DFT results

RPBE on r2SCAN geometries gives one impact of a neutral 75 eV Ar atom on F-terminated Si(100)-(2×1) (one F per dimer atom) (impact along the surface normal, aimed at 0.1 Å from the centre of the broadest gap between the top-lying atoms, b = 1.89 Å relative to Si 1.2 Å below the top and b = 0.15 Å relative to Si 2.5 Å below the top, slab at 0 K, at the peak of the force on the projectile) (remark: not checked against measurements; one trajectory, not a mean) a potential energy with respect to the substrate at rest and the projectile at infinite separation of 35.60 eV.

r²SCAN gives the recoil ejection of F from the surface of fluorinated rutile SnO2(110), with 4.7 terminal F and 4.7 bridging F per nm² (primary knock-on atom F in the topmost position, 1 F–Sn bond to the slab, directed along the normal toward vacuum, 1.29 nm² cell, 0 K) (remark: not checked against measurements; not converged with the k-mesh) a ΔE for removal of neutral F to infinity (all atoms frozen) of 4.36 eV.

HISS predicts that Mg replacing Ga near the interface between an Al2O3 overlayer and Al0.25Ga0.75N(0001) (Ga-face Al0.25Ga0.75N(0001)/Al2O3, interface no. 1, 3.5 Å on the Al0.25Ga0.75N side) (remark: one site in one model; involves a charge at which the stack's own anions bond to each other; the same calculation in HSE06 missed its lab check) has an energy of the +1/0 transition level relative to the valence-band edge of Al0.25Ga0.75N of 0.55 eV.

r²SCAN gives monoclinic ZrO2 (P21/c) alloyed with Ge and Sn at 3.12% and 3.12% of the metal sites, respectively (σ = 0, single SQS configuration, Zr30GeSnO64) (remark: not checked against measurements) a total energy difference with respect to the polar Pca2_1 polymorph of -44.0 meV per formula unit.

r²SCAN predicts that a fluorine interstitial defect neighboring a carbon antisite on the silicon site in 4H-silicon carbide (at a hexagonal (h) Si lattice site, total spin moment 1 μB in the 0 charge state and 0 μB in the -1 charge state, a metastable rather than ground state in the -1 charge state) (remark: one charge is never the lowest (negative U); the pair isn't bound at some charges; this method missed its lab check) has a charge-state transition level (−/0) referenced to the VBM of 2.47 eV and a charge-state transition level (−/0) under the CBM of 0.14 eV.

LAK on r2SCAN geometries gives an O atom (bonded to 2 Ga and 1 Zn; 2.73 Å from the defect) at an O vacancy holding two H (charge 0; as two H on metals; the missing O was bonded to 2 Ga and 2 Zn; nearest metals Zn at 1.7 Å, Ga at 2.0 Å, Ga at 2.2 Å, Zn at 2.4 Å and Zn at 3.5 Å) in a-Ga-Zn-O (cation ratio Ga:Zn = 2:1) (remark: such values missed their lab check; a learned potential made the glass) a ¹⁷O quadrupole coupling C_Q (eQV_zz/h) of 4.46 MHz.

HSE06 (relaxed in HSE06) gives hydrogen interstitial (H_i) in amorphous In-W oxide with In:W = 14:1 (remark: a learned potential made the glass; not checked against measurements; leaves out levels buried in the valence band; some of its traps are shallow in r2SCAN, and may ionise in a larger cell) a std. dev. over sites of the occupied Kohn-Sham defect eigenvalue, charge -1, hydroxyl adjacent to two trapped electrons of 0.26 eV.

r²SCAN gives Na on Zn's site next to interstitial Li in wurtzite ZnO (P63mc) (charge 0, Cs symmetry) (remark: the structure may be metastable in r2SCAN) an interatomic distance d_Li–O from the defect Li, averaged over 2 adjacent O atoms of 1.861 Å and a total spin magnetic moment of 0 μB.

ωB97M-V/SMD//B3LYP-D4 with no outer waters predicts that the aqueous [Co(C5H7O2)(H2O)4]²⁺ ion (octahedral, singlet, ligand bound by 2 carbonyl O; ligand, in any protonation state: acetylacetonate) has an energy of the highest occupied molecular orbital of -9.494 eV, an energy of the lowest unoccupied molecular orbital (which may be diffuse) of -0.876 eV, a continuum solvation energy of -866.4 kJ mol⁻¹ and a dipole moment about the center of mass of 11.33 D.

PBEsol on HSE06 geometries predicts that a gallium-on-indium substitution neighboring a carbon-on-oxygen substitution in bixbyite indium oxide (charge +3, spin 1/2, on the In site with 6 O at a mean 2.19 Å, about C1 symmetry, nucleus: In with 5 O at 2.09 to 2.31 Å, 3.4 Å from the atom with the most spin) (remark: probably depends on the cell's size; the isotropic part lacks core polarization) has a Fermi contact hyperfine parameter a of ¹¹⁵In of 250 MHz and an axial component of the ¹¹⁵In hyperfine tensor, (A∥ − a_iso)/2 of 0.79 MHz.

DD-PBE0 on HSE06 geometries predicts that silver on a lattice site in cubic diamond (carbon) (charge 0, spin 3/2, about Td symmetry, nucleus: C with 4 C at 1.52 to 1.54 Å, 5.06 Å from the atom with the most spin, mean of 12 alike) has an isotropic ¹³C hyperfine coupling constant of 2.13 MHz, an anisotropic ¹³C HFC A_aniso (A∥ = A_iso + 2A_aniso) of 0.46 MHz and an integrated spin magnetization in the atom's Voronoi volume of 0.008 electrons.

DD-PBE0 on HSE06 geometries predicts that a lanthanum-on-zirconium substitution neighboring a lanthanum-on-hafnium substitution in HZO (HfZrO4) (Pc, no. 7) (polar orthorhombic phase, Hf and Zr in alternate (001) planes, charge -1, spin 1/2, about C1 symmetry, nucleus: La with 8 O at 2.22 to 3.00 Å, part of the defect, 6.36 Å from the atom with the most spin) (remark: this charge is never the stable one; the defect's images may have set the spin's place; the isotropic part lacks core polarization) has a ¹³⁹La Fermi contact hyperfine coupling of -0.55 MHz and a ¹³⁹La dipolar hyperfine term A_dip (A∥ = A_iso + 2A_dip) of 0.10 MHz.

harmonic transition-state theory on rev-vdW-DF2 predicts that the surface reaction of adsorbed ZrBr4 with adsorbed H, giving adsorbed ZrBr3 and HBr, on the Al-terminated (110) face of D0₂₃-type ZrAl3 (remark: this method missed its lab check on barriers; the path's real top is probably higher; only an estimate, as no saddle converged) has a log10(kf/s⁻¹) at 200 °C, per site at unit coverages of -9.6, a log10(kf/s⁻¹) at 300 °C, per site at unit coverages of -5.3, a log10(kf/s⁻¹) at 400 °C, per site at unit coverages of -2.3 and a log10 kb (s⁻¹ per site, unit coverages) at 300 °C of 12.5.

RPBE on r2SCAN geometries predicts that the recoil ejection of SiF2(OH) from the surface of rearranged form of amorphous SiO2 with free OH, then modified (added HF: 5.5 per nm²) (kick along the outward normal to the group SiF2(OH) as a whole, which has 1 Si-O bond to the surface and whose Si lies 1.40 Å below the highest atom, 1.45 nm² cell at 0 K) (remark: not checked against measurements; a learned potential made the glass) has a ΔE for removal of neutral SiF2(OH) to infinity (all atoms frozen) of 6.52 eV.

r²SCAN gives (111) cleavage with B occupying interstitial sites on the fracture plane in cobalt disilicide (CoSi2) (Fm-3m, no. 225) (C1 fluorite type, B density 2.05 nm⁻² (1/4 planar primitive cells), cell kept neutral, split between atomic planes 1.53 Å apart, Si as the outermost layer on each side) a decohesion energy without relaxation at a separation of 0.25 Å beyond the equilibrium interplanar spacing of 0.365 J/m², a decohesion energy without relaxation at a separation of 0.45 Å beyond the equilibrium interplanar spacing of 0.891 J/m², a decohesion energy without relaxation at a separation of 0.65 Å beyond the equilibrium interplanar spacing of 1.424 J/m², a decohesion energy without relaxation at a separation of 0.9 Å beyond the equilibrium interplanar spacing of 1.990 J/m², a decohesion energy without relaxation at a separation of 1.4 Å beyond the equilibrium interplanar spacing of 2.666 J/m² and a decohesion energy without relaxation at a separation of 2.2 Å beyond the equilibrium interplanar spacing of 2.991 J/m².

DD-PBE0 on HSE06 geometries predicts that Hf on La's site next to Zr on La's site in hexagonal La2O3 (P-3m1) (charge +1, spin 1/2, about Cs symmetry, nucleus: Zr with 5 O at 2.05 to 2.16 Å, part of the defect and with the most spin) (remark: this charge is never the stable one; the isotropic part is numerically unsure by about 3 MHz; the isotropic part lacks core polarization) has a ⁹¹Zr isotropic hyperfine coupling constant of -4.33 MHz.